Simulation summary

orthorhombic B2O3 (boron oxide) in Imm2, no. 44 by r2SCAN meta-GGA => modulus of rigidity 161 GPa, modulus of elasticity in tension 359 GPa [experiment: B2O3 (amorphous): shear modulus = 6.9 GPa; B2O3 (amorphous, glass): Young's modulus = 17.4 GPa (ultrasonic)]
orthorhombic NbAuSn2 in Imma, no. 74 by r2SCAN meta-GGA => V/N 21.9 Å³/atom
triclinic Hg3As4O12I2 in P-1, no. 2 by HSE06 hybrid DFT => calculated smallest direct band-gap energy Eg,dir 2.16 eV
cubic MgPo (magnesium polonide) in Fm-3m, no. 225 by HSE06 hybrid DFT (remark: without spin-orbit coupling) => calculated band gap 0.47 eV
monoclinic AgSbO2(OH)2 in P2_1/c, no. 14 by r²SCAN+rVV10 => ρ_calc 5.86 g cm⁻³, E_hull (compound itself excluded from the hull) 23 meV atom⁻¹, cohesive energy 3.88 eV per atom
Ba2Ru2O7 in Ima2 by r2SCAN meta-GGA => largest site-resolved magnetic moment 1.40 μ_B, net magnetization 0.00 T, energy of the lowest non-ferromagnetic order relative to the ferromagnetic state -96 meV per magnetic atom
orthorhombic InTiWN2 in Amm2, no. 38 by r2SCAN meta-GGA => calculated band gap 0.00 eV
monoclinic ScInO3 in C2/m, no. 12 by r2SCAN meta-GGA => calculated band gap 3.58 eV
monoclinic MnCuZnP2 in P2/m, no. 10 by r²SCAN+rVV10 => formation energy -0.25 eV per atom
MgAgSb in I-4c2 by r²SCAN+rVV10 => formation energy -0.26 eV per atom
FeTiB2O6 in C2/c by r²SCAN+U => largest site-resolved magnetic moment 3.93 μ_B, net magnetization 0.00 T, energy of the lowest non-ferromagnetic order relative to the ferromagnetic state -27 meV per magnetic atom
orthorhombic V2NiPtSi2 in Pmn2_1, no. 31 by r2SCAN meta-GGA => ρ_calc 8.51 g cm⁻³, E_hull (compound itself excluded from the hull) 17 meV atom⁻¹, cohesive energy 5.52 eV per atom, total DOS at the Fermi energy 0.06 per eV per atom
hexagonal CaFeIn in P-62m, no. 189 by r2SCAN meta-GGA => formation energy 0.08 eV per atom
SrFe2SiO5 in P-1 by r²SCAN+U => largest site-resolved magnetic moment 3.48 μ_B, net magnetization 0.00 T, energy of the lowest non-ferromagnetic order relative to the ferromagnetic state -31 meV per magnetic atom
trigonal Cr2Sn2S5 in P-3m1, no. 164 by r²SCAN+rVV10 => calculated band gap 0.00 eV
ScMnInBi3 in R3m by r²SCAN+rVV10 => formation energy -0.15 eV per atom
NbFe2Rh3 in P4/nmm by r2SCAN meta-GGA => largest site-resolved magnetic moment 3.37 μ_B, net magnetization 0.00 T, magnitude of the spin polarisation P at the Fermi energy 0.00 %, energy of the lowest non-ferromagnetic order relative to the ferromagnetic state -15 meV per magnetic atom
CsLiSi2 in Fd-3m by r2SCAN meta-GGA => ρ_calc 2.68 g cm⁻³, E_hull (compound itself excluded from the hull) 25 meV atom⁻¹, cohesive energy 3.07 eV per atom
rhombohedral Ge3As2Te6 in R-3m, no. 166 by vdW-DF3-opt2 => V/N 27.2 Å³/atom
tetragonal CaZrSi in P4/nmm, no. 129 by r2SCAN meta-GGA => formation energy -0.52 eV per atom
rhombohedral Zr2Nb4Mn7 in R-3m, no. 166, double counting: fixed, bands: pbesol, kelvin: 600 by PBEsol+DMFT at 600 K with a fixed double counting, paramagnetic => paramagnetic DMFT band gap 0.0 eV, effective mass enhancement from dynamical mean-field theory 2.82, DMFT electronic specific heat coefficient per formula unit 167.2 mJ/(mol K²), DMFT long-time local moment along one axis in the paramagnetic state, maximum over sites 1.64 μ_B, largest unscreened (instantaneous) local moment along one axis within DMFT 2.63 μ_B
orthorhombic Cu2TiS3 in Pmmn, no. 59, ISPIN = 1 by r²SCAN+rVV10 => calculated band gap 1.00 eV
orthorhombic MnCrBO4 in Pnma, no. 62 by r²SCAN+U => ρ_calc 4.44 g cm⁻³
CuAlO2 in Pna21 by r2SCAN meta-GGA => calculated smallest direct band-gap energy Eg,dir 0.81 eV
trigonal Fe2NbN2 in P-3, no. 147 by r²SCAN+rVV10 => largest site-resolved magnetic moment 2.64 μ_B, net magnetization 0.00 T, magnitude of the spin polarisation P at the Fermi energy 0.00 %, energy of the lowest non-ferromagnetic order relative to the ferromagnetic state -98 meV per magnetic atom
monoclinic Ba2TiSiP4 in C2/m, no. 12 by r2SCAN meta-GGA => calculated band gap 0.58 eV
Nb3Ni in Pm-3n, (321) surface, no spin by r2SCAN meta-GGA => vacuum work function 3.83 eV
hexagonal Fe3Ga5O12 in P-6m2, no. 187 by r2SCAN meta-GGA => largest site-resolved magnetic moment 3.53 μ_B, net magnetization 0.00 T, energy of the lowest non-ferromagnetic order relative to the ferromagnetic state -413 meV per magnetic atom
tetragonal Li9Be2As2O2Cl3 in I4/mmm, no. 139 by SCAN => V/N 13.1 Å³/atom
triclinic SbSiTe4 in P-1, no. 2, ISPIN = 1 by r²SCAN+rVV10 => ρ_calc 5.41 g cm⁻³, cohesive energy 3.03 eV per atom
monoclinic Na3Si3N5 in Cm, no. 8 by G0W0@r²SCAN => minimum direct gap from r²SCAN-based G₀W₀ 4.95 eV, Eg,dir − Eg (G0W0 on r2SCAN) 0.38 eV
orthorhombic Al2BN3 in Cmc2_1, no. 36 by r2SCAN meta-GGA => net magnetic moment μ 0.00 μ_B/atom